First-principles data

crystal; symmetry; system; method; remark; shortest wavelength at which a waveguide's dispersion is anomalous [nm]
Nb2Ca3O8; No. 166; -; MPB, on r2SCAN with the gap of HSE06; -; 609
Ba3Sc4O9; R-3m; gap: G0W0; MPB, on r2SCAN with the gap of G₀W₀@r2SCAN; -; 581
Sr5Nb4O15; P-3c1; gap: HSE06; MPB, on r2SCAN with the gap of HSE06; -; 625
diamond cubic Si; Fd-3m; -; MPB, on r2SCAN with the gap of HSE06; the shortest wavelength that was tried; 1207
WMg3N4; No. 31; -; MPB, on r2SCAN with the gap of HSE06; -; 634
ordered MoSe0.5S1.5; No. 11; -; MPB, on r2SCAN+rVV10 with the gap of HSE06; the shortest wavelength that was tried; 1005
anatase titania; No. 141; -; MPB, on r2SCAN with the gap of HSE06; -; 678
Ta3LaSr2O11; No. 71; -; MPB, on r2SCAN with the gap of HSE06; -; 621
ZrSi2O6; No. 15; -; MPB, on r2SCAN with the gap of HSE06; -; 631
CsTiO(AsO4); Pna21; -; MPB, on r2SCAN with the gap of HSE06; -; 733
Sr2TiO9As2; No. 14; -; MPB, on r2SCAN with the gap of HSE06; -; 663
BaGa2Sb2O7; R32; -; MPB, on r2SCAN with the gap of HSE06; -; 790
AuLaO3; No. 57; -; MPB, on r2SCAN with the gap of HSE06; -; 673
ZrOTe; P4/nmm; -; MPB, on r2SCAN with the gap of HSE06; the shortest wavelength that was tried; 1016
HgTeO4; C2/c; -; MPB, on r2SCAN with the gap of HSE06; -; 719
zinc-blende beryllium telluride; -; -; MPB, on r2SCAN with the gap of HSE06; -; 613